First-principles data

Sr2V0.733Rh0.267O4 [I4/mmm, No. 139], disordered solid solution by r2SCAN+U → E_mix -26.6 meV atom⁻¹, interaction parameter Ω -0.951 eV per shared site, net spin magnetization 0.07 μB per atom, D_calc 5.42 g/cm³, V/V_Vegard − 1 -1.0 %
BaSi0.625Ge0.375O3 [P2_12_12_1, No. 19], disordered solid solution by DFT-r2SCAN → E_mix 3.0 meV atom⁻¹, interaction parameter Ω 0.064 eV per shared site, D_calc 4.64 g/cm³, V/V_Vegard − 1 0.1 %
Mo0.65Mn0.35Te2 [P63/mmc], random alloy by r2SCAN+rVV10 → E_mix 72.1 meV atom⁻¹, interaction parameter Ω 0.950 eV per shared site, D_calc 7.14 g/cm³, V/V_Vegard − 1 -1.2 %
Hf0.741Zr0.259Se2 [P-3m1, No. 164], disordered solid solution by r2SCAN+rVV10 → E_mix 0.3 meV atom⁻¹, interaction parameter Ω 0.005 eV per shared site, D_calc 6.86 g/cm³, V/V_Vegard − 1 0.0 %
CuAl(S0.893Se0.107)2 [I-42d, No. 122], disordered solid solution by DFT-r2SCAN → E_mix 3.3 meV atom⁻¹, interaction parameter Ω 0.069 eV per shared site, D_calc 3.66 g/cm³, V/V_Vegard − 1 0.0 %
Zr0.75La0.25Ge [Pnma, No. 62], disordered solid solution by DFT-r2SCAN → E_mix 105.5 meV atom⁻¹, interaction parameter Ω 1.125 eV per shared site, net spin magnetization 0.00 μB per atom, D_calc 7.01 g/cm³, V/V_Vegard − 1 0.6 %
Sr1.5Ca0.5CuO3 [Immm], random alloy by DFT-r2SCAN → E_mix 11.0 meV atom⁻¹, interaction parameter Ω 0.176 eV per shared site, net spin magnetization 0.00 μB per atom, D_calc 5.21 g/cm³, V/V_Vegard − 1 0.2 %
TiIr0.75Zn2.25 [Pm-3m, No. 221], disordered solid solution by DFT-r2SCAN → E_mix 6.2 meV atom⁻¹, interaction parameter Ω 0.044 eV per shared site, D_calc 9.73 g/cm³, V/V_Vegard − 1 -0.2 %
MgSeS (88.9% S) [F-43m, No. 216], disordered solid solution by r2SCAN+rVV10 → E_mix 2.2 meV atom⁻¹, interaction parameter Ω 0.045 eV per shared site, D_calc 2.23 g/cm³, V/V_Vegard − 1 0.0 %
Mg(V0.75Cr0.25)2O4 [I4_1/a, No. 88], disordered solid solution by r2SCAN+U → E_mix 3.8 meV atom⁻¹, interaction parameter Ω 0.071 eV per shared site, D_calc 4.26 g/cm³, V/V_Vegard − 1 0.1 %
Pt2Al2.25In0.75 [P-3m1], random alloy by DFT-r2SCAN → E_mix 42.5 meV atom⁻¹, interaction parameter Ω 0.378 eV per shared site, D_calc 10.46 g/cm³, V/V_Vegard − 1 0.7 %
Zr5Pt1.5Ir1.5 [P6_3/mcm, No. 193], disordered solid solution by DFT-r2SCAN → E_mix -3.6 meV atom⁻¹, interaction parameter Ω -0.038 eV per shared site, D_calc 10.98 g/cm³, V/V_Vegard − 1 0.0 %